Simulation summary

near-interface trivalent silicon (two Si back bonds, one O back bond), SiO₂ on Si(001), 1.2 Å into the Si from interface 1, total charge -1, reaction: Si-H → bare Si + H in a nearby bond / r2SCAN + harmonic transition-state theory (remark: one path at one site in one model; a carrier stays in the bands, so the reacting atoms have another charge; only H's modes are counted; no tunnelling; the same calculation in HSE06 missed its lab check) / forward kinetic isotope effect, k_H/k_D, at 125 °C: 2.0 / forward kinetic isotope effect, k_H/k_D, at 400 °C: 1.6 / reverse H/D kinetic isotope effect at 125 °C: 1.7 / reverse H/D kinetic isotope effect at 400 °C: 1.5